a mean-field microkinetic model on optB88-vdW//rev-vdW-DF2 (worse than guessing on published processes) gives NbSi₂ thermal ALD (substrate: Si-terminated NbSi₂(10-12), first pulse: Nb(N(CH₃)₂)5, second pulse: Si₂H₆) (doses: 10 Pa for 2 s then 100 Pa for 10 s, with 5 s purges) (remark: this model missed its lab check; growth from the precursor alone may be false; the model has no sink for the precursor's carbon, so any that stays limits growth; saturation is unsure, as dense layers rebuild the surface; no growth of NbSi2, with solid C favoured; that may be false, as this functional puts deposition too far uphill; the precursor alone deposits more if its residues can form a compound; not yet steady) a net Nb GPC at 400 °C of 0.033 atoms/nm² and a net Si GPC at 400 °C of 0.066 atoms/nm².